Calculated properties

When Y6IrSe5 [C2/m] is calculated with r2SCAN, the iridium electric field gradient (V_zz) is 16.9 ×10²¹ V/m², the asymmetry parameter of the electric field gradient at Ir is 0.52, the magnitude of the Ir quadrupole coupling constant is 334 MHz and the highest ν_NQR(Ir) is 174 MHz.
We ran r2SCAN on Ba6AuAs [P-31c] and found that its gold electric field gradient (V_zz) is -1.88 ×10²¹ V/m² and its asymmetry parameter of the electric field gradient at Au is 0.00.
We ran r2SCAN on La2Ni4AuSi3 [P-4m2] and found that its gold electric field gradient (V_zz) is 17.8 ×10²¹ V/m² and its asymmetry parameter of the electric field gradient at Au is 0.00.
We ran r2SCAN on Mg2IrIn [P6_3/mmc] and found that its iridium electric field gradient (V_zz) is 7.05 ×10²¹ V/m² and its asymmetry parameter of the electric field gradient at Ir is 0.00.
When CaAuZnGe2 [I-4m2] is calculated with r2SCAN, the gold electric field gradient (V_zz) is -9.53 ×10²¹ V/m² and the asymmetry parameter of the electric field gradient at Au is 0.00.
When Hf3Zr3PtBi2 [P-62m] is calculated with r2SCAN, the platinum electric field gradient (V_zz) is 28.7 ×10²¹ V/m², the asymmetry parameter of the electric field gradient at Pt is 0.00 and the bismuth electric field gradient (V_zz) is -0.36 ×10²¹ V/m².
We ran r²SCAN+U on Ag2FeSbO6 [P2_1/c] and found that its silver electric field gradient (V_zz) is -12.0 ×10²¹ V/m², its asymmetry parameter of the electric field gradient at Ag is 0.38, its iron electric field gradient (V_zz) is 4.51 ×10²¹ V/m², its asymmetry parameter of the electric field gradient at Fe is 0.63, its antimony electric field gradient (V_zz) is 6.60 ×10²¹ V/m² and its asymmetry parameter of the electric field gradient at Sb is 0.85.
When HfAu5 [Cmmm] is calculated with r2SCAN, the hafnium electric field gradient (V_zz) is -2.97 ×10²¹ V/m², the asymmetry parameter of the electric field gradient at Hf is 0.08, the magnitude of the Hf quadrupole coupling constant is 242 MHz and the highest ν_NQR(Hf) is 51.8 MHz.
When Hf3Pt2AuZn3 [P-62m] is calculated with r2SCAN, the gold electric field gradient (V_zz) is 21.2 ×10²¹ V/m², the asymmetry parameter of the electric field gradient at Au is 0.00, the magnitude of the Au quadrupole coupling constant is 280 MHz and the highest ν_NQR(Au) is 140 MHz.
When apatite-type Ba5Os3O15Cl is calculated with r2SCAN, the osmium electric field gradient (V_zz) is 63.9 ×10²¹ V/m², the asymmetry parameter of the electric field gradient at Os is 0.02, the magnitude of the Os quadrupole coupling constant is 1328 MHz and the highest ν_NQR(Os) is 664 MHz.
We ran r2SCAN on MnIrZn4 [Cmcm] and found that its iridium electric field gradient (V_zz) is -13.4 ×10²¹ V/m² and its asymmetry parameter of the electric field gradient at Ir is 0.04.
When ZrIrAl5 [P4/mmm] is calculated with r2SCAN, the iridium electric field gradient (V_zz) is 7.73 ×10²¹ V/m² and the asymmetry parameter of the electric field gradient at Ir is 0.00.